Calculated properties

1. ZrTi₃O₈ (space group Pm): r2SCAN+rVV10 m_e* 4.48 m0
2. vacancy-ordered double perovskite Rb₂SeBr₆ (space group Fm-3m), at 4 GPa: PBEsol+D3 m_e* 0.25 m0
3. Na3Ba3As2Bi (space group P-62m), at 4.5 GPa: BEEF-vdW m_e* 0.25 m0
4. potassium cyanamide (space group C2/m): optB86b-vdW m_e* 0.71 m0
5. In₅AlP₄Sb₂ (space group Pmm2): r²SCAN m_e* 0.07 m0
6. Tl₂PdS₂ (space group Cmc2₁), with the lattice vectors of K₂PdS₂: r²SCAN (remark: doubtful: the gap is so narrow that the bands may be inverted) m_e* 0.60 m0
7. wurtzite magnesium selenide, -2.25% strain along the [11-20] axis, no transverse cell relaxation: TASK m_e* 0.26 m0
8. W2Mo2SeTe7 (space group P3m1), +2% uniaxial strain along [1-100]: TASK m_e* 0.68 m0
9. coesite (SiO2) (space group C2/c), -1.6% uniaxial strain along [001]: PBEsol m_e* 0.47 m0 [experiment: SiO2 (amorphous): electron mass 0.5 m_e (film, tunnelling effective mass, thermally grown thin oxide, Fowler-Nordheim tunnelling)]
10. Cs₃SO₄H (space group P-43m), +2% strain along the [111] axis, no transverse cell relaxation: PBEsol m_e* 0.52 m0
11. HfTi₃Si₂C₆ (space group P3m1), +2.4% strain along the [11-20] axis, no transverse cell relaxation: r²SCAN (remark: doubtful) m_e* 0.82 m0
12. LuSF (space group R-3m), under +2.25% shear between [0001] and [11-20]: HSE06 (remark: doubtful) m_e* 0.53 m0
13. C₆N₆S₃ (space group P2₁/m): r2SCAN+D3(BJ) m_e* 1.83 m0
14. NaIF₆ (space group R-3m): HSE06 (remark: doubtful) m_e* 2.59 m0
15. YSc₂GaN₄ (space group P1), P1 ordering, 54% unlike pairs: TM m_e* 0.32 m0
16. Zn₃InGaSe₆ (space group R3): TASK m_e* 0.23 m0
17. CaSnC₂O₆ (space group R-3), under biaxial strain of +1.5% in the (0001) plane: HSE06 (remark: doubtful) m_e* 1.17 m0
18. CsHg₂InTe₄ (space group I222): r²SCAN m_e* 0.28 m0
19. Hf4ZrS10 (space group C2/m), +4.5% shear strain between [010] and [001]: rev-vdW-DF2 (remark: doubtful) m_e* 0.52 m0
20. Ca4PbBi2O2 (space group Pmm2): HLE17 m_e* 0.29 m0
21. Li₂CuAsS₄ (space group I-42m): HSE06 m_e* 0.46 m0
22. CaZrSeO₆ (space group P312): HSE06 m_e* 0.56 m0
23. C5H4N2O2 (space group P21/m), -3% uniaxial strain along [010]: optB88-vdW (remark: doubtful: the result may have an error that comes from the set-up or the analysis) m_e* 3.48 m0
24. C5H5ClIAs (space group P21/m), at 2 GPa: PBEsol+D3(BJ) m_e* 1.52 m0
25. InGeP (space group P3m1): r²SCAN m_e* 0.03 m0
26. Ag₄SiGeS₆ (space group Cm), at 4 GPa: MS1 m_e* 0.28 m0
27. Cs₂AgBr₇ (space group I4/mmm), with the lattice vectors of Rb₂AgBr₇: PBEsol m_e* 0.13 m0
28. C₁₄H₁₂F₁₂I₂N₂ (space group P-1): SCAN+rVV10 (remark: doubtful) m_e* 6.67 m0
29. ZnGaF₅ (space group Immm), under uniaxial strain of +1.5% in the [100] direction: PBEsol+D3(BJ) m_e* 0.42 m0
30. MgAgGaSe3 (space group Cm): rSCAN m_e* 0.14 m0
31. AgH2PO4 (space group Fdd2): PBEsol m_e* 0.48 m0
32. huanzalaite (magnesium tungstate), under biaxial strain of -0.5% in the (001) plane: HSE06 m_e* 2.31 m0